1. HfTiAsP (No. 187): HSE06 density of electronic states g(E) within roughly 0.2 eV on either side of the Fermi level 0.220 states/eV per atom
2. GeSi3 (P-4m2), +0.8% uniaxial strain along [100]: GFN1-xTB (tight binding) average volume per atom 23 Å³ per atom
3. AgCu₂AsTe₄ (No. 121): HSE06 (remark: doubtful) computed lowest direct band-gap energy E_dir 0.292 eV
4. Sr₂YS₃ (No. 164): PET-OMat-S (machine-learned potential) G_VRH 38.92 GPa, Young's modulus (Voigt–Reuss–Hill average) 96.19 GPa, elastic constant C11 108.3 GPa, elastic constant C12 30.23 GPa, elastic constant C13 41.57 GPa, elastic constant C33 103.0 GPa
5. 3R-Lu₂CCl₂, P = 3 GPa: HSE06+D3(BJ) lowest q = 0 optical phonon frequency ν_opt (minus sign if imaginary) 99.58 cm⁻¹
6. Cs₂PbBr₄ (No. 12), -1% (010) biaxial strain: r2SCAN maximum distance from Pb to its first-shell neighbors 3.073 angstrom, lattice strain Δd/d0 of the (010) planes 0.884 %
7. TiPt₆Pd (No. 123), -1% (001) biaxial strain: EAM (force field) average volume per atom 15 Å³ per atom
8. ZrTa₃Si₂ (No. 42): r2SCAN+SOC E_form -0.6 eV per atom
9. SrP (Immm): PBEsol (remark: doubtful: the gap is so narrow that the bands may be crossed or inverted) computed VBM–CBM gap 0.1 eV
10. Cd₃HgSb₄P₄ (No. 160): LDA (VWN) (remark: doubtful) density of electronic states g(E) within roughly 0.4 eV on either side of the Fermi level 0.382 states/eV per atom
11. Sc9Hf2Zr (Immm), -0.75% uniaxial strain along [010]: r2SCAN average volume per atom 24 Å³ per atom
12. BaAgGa₃ (No. 107), +2.4% (001) biaxial strain: PBEsol average volume per atom 23 Å³ per atom